Simulation summary

DFT (r2SCAN) run on ZnHfN₂ in P3m1, for T = 600 K finished: lattice component of thermal conductivity (κ_l) = 4.0 W/m·K, isotopically pure lattice thermal conductivity = 4.1 W/m·K, lattice thermal conductivity of a polycrystal with 100 nm grains = 3.2 W/m·K, phonon thermal diffusivity = 1.3 mm²/s, C_V/V = 3.20 MJ/(m³ K), C_v-weighted anharmonic phonon linewidth as % of frequency = 7.5
r2SCAN+SOC run on In₄Sn₃O₁₂ in P1, negative charge carriers (e⁻) finished: (S²σ/τ)_max at T = 300 K = 1.8 ×10¹⁰ W/(m K² s), (S²σ/τ)_max at T = 600 K = 5.0 ×10¹⁰ W/(m K² s), (S²σ/τ)_max at T = 900 K = 9.0 ×10¹⁰ W/(m K² s)
r2SCAN+SOC run on MgCdSe2 in Cm, holes finished: absolute Seebeck coefficient S(T = 300 K) at doping level N = 1e+18 cm⁻³ = 541 μV K⁻¹, absolute Seebeck coefficient S(T = 300 K) at doping level N = 1e+19 cm⁻³ = 347 μV K⁻¹, absolute Seebeck coefficient S(T = 300 K) at doping level N = 1e+20 cm⁻³ = 176 μV K⁻¹, absolute Seebeck coefficient S(T = 300 K) at doping level N = 1e+21 cm⁻³ = 54 μV K⁻¹
DFT (r2SCAN) run on GaAl2C in P63/mmc finished: temperature coefficient of resistivity at 300 K = 0.36 % per K, electrical resistivity at 77 K = 3.6 micro-ohm cm, resistivity of a 8 nm nanowire along the most favorable of the three axes at 300 K = 25 micro-ohm cm, electronic mean free path λ at T = 300 K weighted by contribution to the current = 9.7 nm, Drude scattering time τ at 300 K = 8.2 fs, electronic thermal conductivity from the Wiedemann–Franz law at 300 K = 39 W/m·K